r²SCAN+rVV10 predicts that the reaction PH2* + H* → PH* + H2(g) (elimination from an adsorbed fragment; the group's H leaves with the other site's H) at two bonded surface atoms (Ge-PH2 and Ge-H) on otherwise hydrogen-covered (110) surface of silicon (calculated in a cell of 1.25 square nanometers) (remark: the path's product lies well above the lowest) has a zero-point correction to the reaction energy (to the separated products) of -0.19 eV.